DFT results

TiNbO4 (Cmmm) by PBEsol (remark: doubtful: it includes the strain energy of another functional's geometry) => energy difference ΔE with respect to the P-421m phase -9.01 meV per atom
tungsten triselenide (WSe<sub>3</sub>) (#221) by TPSS (remark: doubtful: it includes the strain energy of another functional's geometry) => energy difference ΔE with respect to the P-421m phase 203.6 meV per atom
tetragonal tungsten trioxide (#130) by PBEsol (remark: doubtful: it includes the strain energy of another functional's geometry) => energy difference ΔE with respect to the P-421m phase 3.94 meV per atom